First-principles data

PBE gives a neutral missing Au atom (v_Au) in L12 Cu3Au (32-atom cell) a density of states within about 0.4 eV of the Fermi energy of 0.298 states/eV per atom.

revPBE predicts that a (10-10)-oriented slab of PtSb (about 11 Å thick, with Pb for the outermost Sb) has a density of states within about 0.2 eV of the Fermi energy of 0.496 states/eV per atom.